At the DFT (PBEsol) level, Pt2Ni3Si2 [C2/m] shows an elastic-constant Debye temperature TD of 347.6 K. According to MACE-MPA-0 (machine-learned potential), Ni3MnSe6 [#148] has an elastic-constant Debye temperature TD of 266.6 K.